First-principles data

We ran DFT-LDA on Au3Cu2 in Fmmm, No. 69 and found that its DOS near E_F (about ±0.4 eV) is 0.296 states/eV per atom.
We ran MS0 on In substituting for Pd in RhPd3As8 in R-3 (1 in 6) and found that its DOS near E_F (about ±0.4 eV) is 0.321 states/eV per atom.